Simulation summary

CuNi4 (110) (space group I4/m), 11.7 Å thick; BEEF-vdW; work function: 4.73 eV
GeSiTiZr (010) (space group Pm), 16.6 Å thick; vdW-DF3-opt2; work function: 3.98 eV
Co3Sn4 (0001) (space group R-3m), 8.8 Å thick; r2SCAN; work function: 4.19 eV
Al3CuGe2Sc2Y (010) (space group Amm2), 17.7 Å thick; OFR2; work function: 3.34 eV
Ga2S2Te, two-dimensional crystal; HSE12s (remark: doubtful); work function: 5.48 eV
Bi2HfMgPt2 (110) (space group I-42d), 6.8 Å thick; PBEsol; work function: 4.26 eV
Pt2Cu13 (space group P-1), (010) surface, 10.7 Å film; HSE06; work function: 4.49 eV
CoCu2Zr (100) (space group I4/mmm), 5.4 Å thick; LDA; work function: 4.11 eV
Cu2Ni7 (11-20) (space group P-31m), 6.4 Å thick; r2SCAN; work function: 4.60 eV
La2ScY (11-20) (space group R3m), 3.5 Å thick; HSE06; work function: 2.71 eV
Y2Pd2Au (space group P4/mbm), (100) surface, 3.7 Å film; PBEsol; work function: 3.69 eV
Ga2LaPdZn (100) (space group I-4m2), 4.3 Å thick; PBEsol; work function: 3.98 eV